DFT results

A Ga atom (bonded to 4 O; 2.34 Å from the defect) at interstitial H (charge -1; as a hydroxyl; nearest metals Ga at 2.3 Å, Ga at 2.8 Å, In at 3.3 Å, In at 3.3 Å and In at 3.6 Å) in a-InGaZnO4 cooled at a rate of 270 × 10¹² K/s was studied in r²SCAN (remark: not checked against measurements; a learned potential made the glass; metals trap two of the electrons, and in HSE06 such forms are almost never as stable as charge +1; without the cell's charged background, about 0.2 eV higher per unit of positive charge; with the core hole its sign may differ), where its initial-state Ga 1s binding energy relative to the average for gallium in the defect-free film equals -0.22 eV and its ΔE_B(Ga 1s, initial state) with respect to the same site in the defect-free cell equals -0.09 eV.